Simulation summary

SiOCH model surface of methylated a-SiO2 (2.8 Si-CH3/nm², 1.4 OH/nm²), reaction Ru(tmm)(CO)3 → Ru(tmm)(CO)2* + CO (Ru(tmm)(CO)3 = tricarbonyl(trimethylenemethane)ruthenium) at a full inhibitor layer of HCOOH (bound by HCOOH + OH* → CHO2* + H2O; 1.4 per nm²), less one molecule per cell,, in-plane cell area 1.45 nm², pressure of the gas 10 Pa by transition-state theory on HSE06-D3(BJ)//r²SCAN+rVV10 (remark: not checked against measurements; one patch of a glass that a learned potential made; the slab may have a lower form; with estimated vibrations) -> activation energy from the local Arrhenius slope for gaseous product desorption at 250 °C 0.24 eV, log10 of the first-order rate constant for desorption of the gaseous product in s⁻¹ at 250 °C 11.7